monoclinic gallium oxide, complex of a C-on-O substitution and a Fe-on-Ga substitution, charge +1, spin 2, on the Ga site with 6 O at a mean 2.00 Å and the O site with 3 Ga at a mean 1.87 Å, about Cs symmetry, nucleus: Fe with 5 O at 1.93 to 2.10 Å and 1 C at 2.09 Å, part of the defect and with the most spin
functional: HSE06
remark: transition-metal guests' couplings missed their lab check; may be spin-contaminated; the orbital term is left out, and may be large
principal ⁵⁷Fe hyperfine value (smallest in size): -25.1 MHz
principal ⁵⁷Fe hyperfine value (middle in size): -25.4 MHz
principal ⁵⁷Fe hyperfine value (largest in size): -32.8 MHz
core-polarization part of the isotropic ⁵⁷Fe hyperfine coupling: -35.0 MHz

wurtzite gallium nitride (P63mc, No. 186), complex of a Fe-on-Ga substitution and a Li-on-Ga substitution, charge +1, spin 3, about Cs symmetry, nucleus: Fe with 4 N at 1.84 to 1.95 Å, part of the defect and with the most spin
functional: HSE06
remark: transition-metal guests' couplings missed their lab check; may be spin-contaminated; the orbital term is left out, and may be large
principal ⁵⁷Fe hyperfine value (smallest in size): -8.40 MHz
principal ⁵⁷Fe hyperfine value (middle in size): -9.24 MHz
principal ⁵⁷Fe hyperfine value (largest in size): -12.5 MHz
core-polarization part of the isotropic ⁵⁷Fe hyperfine coupling: -20.8 MHz